First-principles data

## LiNa2O6Rh3 [C2/m, no. 12]
PET-OMAD-S (machine-learned potential) results
volume: 10.3 Å³ per atom